Computed values

formula; case; method; remark; shortest bond from adsorbate Si to surface Ti [Å]; shortest bond from adsorbate I to surface Ti [Å]; shortest bond from adsorbate H to surface Ti [Å]
SiH2I2 on an otherwise clean Ti(0001) surface; coverage 0.84 per nm², reacted: split into SiH (on Ti), H (on Ti) and 2 × I (on Ti), 1 Si-H and 2 I-Si bonds opened; r2SCAN+rVV10; "the slab's magnetism is unchecked; the slab's magnetism is probably much exaggerated"; 2.47; 2.82; 1.96